Computed values

Calculations on Be2GaAl3O8 (P21/c) with r²SCAN yield a calculated smallest direct gap of 6.31 eV. With HSE06, we obtain for AgZn3GaS5 (P1) a magnetization M of 0.00 μB per atom. Calculations on GeTa2O6 (Cc, #9) with r²SCAN yield a crystallographic density Dx of 7.74 g/cm³, an E_compound − E_competing phases of 18 meV atom⁻¹ and a cohesive energy Ec of 6.78 eV atom⁻¹. With r²SCAN, we obtain for CuZr16CN14 (P3m1, #156) (nonmagnetic calculation) an enthalpy of formation of -1.71 eV atom⁻¹. With HSE06, we obtain for VReFeSi (F-43m) a calculated smallest direct gap of 0.93 eV and a calculated Eg^SOC of 0.51 eV. Calculations on magnesium selenide (P6_3/mmc, #194) with HSE06 yield a calculated smallest direct gap of 2.92 eV and a calculated Eg^SOC of 2.89 eV. Measurements on MgSe (zinc blende, F-43m) find a band gap of 4.05 eV (300 K). Measurements on MgSe (zincblende, F-43m) find a band gap of 4.0 eV. With r²SCAN, we obtain for LaNi4Ru (P-62m, #189) a maximum atomic magnetic moment μ_max of 0.41 μB, a magnetization of 0.17 T, an unsigned degree of spin polarisation at EF of 46 % and an energy change from FM to the most stable non-FM ordering of 8.4 meV per magnetic atom. Calculations on In8SiAs7HS31 (P1, #1) (nonmagnetic calculation) with r2SCAN+rVV10 yield an enthalpy of formation of -0.32 eV atom⁻¹. Calculations on Na3LuF6 (Ia-3, #206) with r²SCAN yield a cell volume per atom of 14.6 Å³/atom. Calculations on a neutral Al vacancy in Al7Zr18N12 (Pmma) with PBEsol yield a vacancy-induced Δμ_tot of 0.00 μB. Calculations on LaAlBr6 (P4_122, #91) with r²SCAN yield a cell volume per atom of 48.7 Å³/atom. With r²SCAN, we obtain for Sc2CuAgSn2 (P-4m2, #115) a crystallographic density Dx of 6.49 g/cm³, a cohesive energy Ec of 4.09 eV atom⁻¹ and a N(EF) of 0.134 per eV per atom. Calculations on CsSc16Te20 (P2/m, #10) with r2SCAN+rVV10 yield a cell volume per atom of 29.3 Å³/atom. With r²SCAN, we obtain for the (102) surface of L10 PtZn (P4/mmm) a surface energy γ of 1.67 J/m^2. Calculations on LiMgCdGaO4 (Pc, #7) with QSGW with the vertex yield a vertex-corrected QSGW band gap of 5.74 eV and a lowest direct QP bandgap (QSGW incl. vertex correction) of 5.74 eV. Calculations on Ba3Pd2 (R-3, #148) with r²SCAN yield a cell volume per atom of 35.8 Å³/atom. With r²SCAN, we obtain for Ni6GaGe2Sb (Cmcm, #63) a bulk modulus B0 of 161 GPa. Calculations on CsAl2SbTe2 (P-4m2, #115) with HSE06 yield a calculated smallest direct gap of 1.74 eV and a calculated Eg^SOC of 1.52 eV. Calculations on the (100) facet of Fe5Co9NiSi5 (P2_1, #4) with r²SCAN (remark: on (100), O next to Fe, H to Co, Fe and Ni) yield an energy barrier for H2O dissociation from the molecularly adsorbed state (r²SCAN) of 0.78 eV, a H2O dissociation barrier starting from the gas-phase molecule at the r2SCAN level of 0.20 eV and a r2SCAN TS energy for H2O dissociation relative to the gas-phase molecule and clean surface of 0.2 eV. With r²SCAN, we obtain for Ac2Al9 (Cmcm) an elastic shear modulus of 35 GPa and a tensile modulus of 89 GPa. With r²SCAN, we obtain for the (001) facet of NbCu4In5 (P4/mmm, #123) (slab: large) a H adsorption energy (r2SCAN) of 0.17 eV. With r²SCAN, we obtain for Au2Zr5N4 (R-3m, #166) an enthalpy of formation of -1.49 eV atom⁻¹. With r²SCAN, we obtain for orthorhombic tin tungstate an ion-clamped dielectric constant (r²SCAN) of 6.39. Calculations on Ac4Be3O9 (Aem2, #39) with r²SCAN yield a crystallographic density Dx of 7.99 g/cm³ and a cohesive energy Ec of 6.53 eV atom⁻¹.